crystal, case, functional, remark, result
amorphous SiO2 with 4.1 F per nm², "surface O atom (bonded to Si, and to C of the adsorbate; 1.7 Å below the adsorbate-free surface's top heavy atom) beside reacted CF2 (inserted into a surface Si-O bond), coverage 0.69 per nm²", r2SCAN+rVV10, "one small patch, and a learned potential made the glass; the surface is metastable, as it has a lower form; other products may be lower", O-Si bond distance 1.62 angstrom; surface–adsorbate O–C bond length 1.35 angstrom
β-Si3N4(0001) with 6.0 OH and 6.0 NH per nm², "surface O atom (bonded to Si, and to Ta of the adsorbate; accepting an H bond from N; level with the adsorbate-free surface's top heavy atom) beside intact adsorbed TaCl5, coverage 0.67 per nm²", r2SCAN+rVV10, "the surface is metastable, as it has a lower form; a bond of the surface opens", "O-Si bond distance 1.63 angstrom; surface–adsorbate O–Ta bond length 2.00 angstrom; accepted H-bond length (H···acceptor, N donor) 1.79 angstrom"